crystal  space group  system  functional  remark  result
Sr2Cu3Ga4Ge  P-4m2  Sn substituting for Ge, 1 in 4  DFT-LDA  -  DOS within ~0.4 eV of EF 0.398 states/eV per atom
Ti3Pt  Pm-3n  Ir substituting for Pt, 1 in 8  r²SCAN+D3(BJ)+SOC  -  DOS within ~0.4 eV of EF 1.145 states/eV per atom
In5Rh6La  No. 65  neutral Rh-site vacancy (13-fold site), supercell size: 36 atoms  HISS  -  DOS within ~0.4 eV of EF 0.283 states/eV per atom
CaPt2In  P63/mmc  Cd substituting for Ca, 1 in 8  r²SCAN+D3(BJ)-ATM  -  DOS within ~0.4 eV of EF 0.373 states/eV per atom
Mg3Zn2Sn  P4/mmm  neutral Zn-on-Sn antisite, 54-atom cell  BLYP  -  DOS within ~0.4 eV of EF 0.356 states/eV per atom
SrCa3Y2O6  Cm  -  GGA-PBEsol  -  DOS within ~0.4 eV of EF 0.191 states/eV per atom; mixing enthalpy with respect to P-3m1 Ca2YO3 and P-3m1 Sr2YO3 11.49 meV per atom
La4GePTe2  P2/m  neutral Te-on-Ge antisite, 32-atom cell  HISS  -  DOS within ~0.4 eV of EF 0.309 states/eV per atom
MgCa4Ba  No. 123  -  r²SCAN-L  -  DOS within ~0.4 eV of EF 1.190 states/eV per atom
MnAl12  Im-3  Ti substituting for Al, 1 in 24  GGA-PBEsol  -  DOS within ~0.4 eV of EF 0.409 states/eV per atom
CoZn5Ti6N2  No. 74  distant pair  GGA-PBEsol  -  DOS within ~0.4 eV of EF 0.756 states/eV per atom; energy change ΔE on forming the pair from isolated defects -0.038 eV
IrRh2Ni2Al5  R3m  -  BLYP  -  DOS within ~0.4 eV of EF 0.409 states/eV per atom
PdNb2  No. 69  substitutional W impurity at the Nb site, 1 out of 18  HISS  -  DOS within ~0.4 eV of EF 0.539 states/eV per atom
Ru3Co5Si8  R3  neutral Ru-on-Co antisite (next to 7 Si), 32-atom cell  GGA-PBEsol  -  DOS within ~0.4 eV of EF 0.588 states/eV per atom; near-EF spin polarization -6.02 %; net spin magnetic moment per cell 1.854 μ_B; largest on-site spin moment 0.397 μ_B
Co3Fe4  No. 139  neutral Fe-site vacancy (next to 4 Co and 4 Fe), supercell size: 35 atoms  GGA-PBEsol  -  DOS within ~0.4 eV of EF 0.742 states/eV per atom; near-EF spin polarization -48.78 %; net spin magnetic moment per cell 76.1 μ_B; largest on-site spin moment 2.776 μ_B
Hf8C3N2  C2/m  B substituting for C (site 2 of 2), 1 in 6  HSE  -  DOS within ~0.4 eV of EF 0.315 states/eV per atom
orthorhombic PtSi  No. 62  substitutional Mg impurity at the Pt site, 1 out of 16  HSE  -  DOS within ~0.4 eV of EF 0.200 states/eV per atom
La2Pt3SnSi4  C222  Pb substituting for Si (site 2 of 3), 1 in 12  HSE  -  DOS within ~0.4 eV of EF 0.259 states/eV per atom
BiLa3O  No. 166  substitutional Ge impurity at the Bi site, 1 out of 7  optPBE-vdW  -  DOS within ~0.4 eV of EF 1.087 states/eV per atom
Cr2MoNbC2  No. 99  neutral interstitial H atom, supercell size: 24 atoms  GGA-PBEsol  -  DOS within ~0.4 eV of EF 0.642 states/eV per atom
BaSrPt2Ga2  P-3m1  Rb substituting for Ba, 1 in 4  r²SCAN  -  DOS within ~0.4 eV of EF 0.610 states/eV per atom
cubic Laves phase Co2Nb  -  substitutional Ag impurity at the Co site, 1 out of 16  r²SCAN  -  DOS within ~0.4 eV of EF 1.407 states/eV per atom
InCa3NSb2  No. 71  neutral In-site vacancy, supercell size: 35 atoms  GGA-PBEsol  -  DOS within ~0.4 eV of EF 0.502 states/eV per atom
NiPt3Co2  No. 123  -  GGA-PBEsol  -  DOS within ~0.4 eV of EF 1.243 states/eV per atom; near-EF spin polarization -41.63 %; largest on-site spin moment 1.907 μ_B
In2Ca5  No. 15  substitutional Zn impurity at the In site, 1 out of 8  GGA-PBEsol  -  DOS within ~0.4 eV of EF 0.722 states/eV per atom
L21 AlCo2Nb  -  neutral Al-site vacancy, supercell size: 32 atoms  r²SCAN  -  DOS within ~0.4 eV of EF 0.379 states/eV per atom; net spin magnetic moment per cell 13.04 μ_B; largest on-site spin moment 1.118 μ_B
La3Ir7Cu2  C2/m  -  GGA-PBEsol  -  DOS within ~0.4 eV of EF 0.708 states/eV per atom
PdPt6Ru  No. 123  substitutional Co impurity at the Pd site, 1 out of 4  HSE  doubtful: the cells may be in different spin or electronic states, so their differences needn't come from the stated change  DOS within ~0.4 eV of EF 0.814 states/eV per atom
FeSr2O3  No. 71  neutral Fe-site vacancy, supercell size: 30 atoms  GGA-PBEsol  doubtful: the cell isn't fully relaxed  DOS within ~0.4 eV of EF 0.278 states/eV per atom; near-EF spin polarization -64.78 %; net spin magnetic moment per cell 11.24 μ_B; largest on-site spin moment 2.337 μ_B
Ni7Y3Ge4  No. 12  neutral Ni-on-Ge antisite defect (6-fold site), supercell size: 28 atoms  HISS  -  DOS within ~0.4 eV of EF 0.442 states/eV per atom
CaNi4Ga6  P-6m2  -  HISS  -  DOS within ~0.4 eV of EF 0.276 states/eV per atom
PdPtRhCr  No. 6  neutral Rh-on-Cr antisite defect, supercell size: 32 atoms  r²SCAN  -  DOS within ~0.4 eV of EF 0.854 states/eV per atom; near-EF spin polarization 10.02 %; net spin magnetic moment per cell 0.920 μ_B; largest on-site spin moment 2.780 μ_B
Ba2Pd4AuSn3  P-4m2  -  r²SCAN+SOC  -  DOS within ~0.4 eV of EF 0.512 states/eV per atom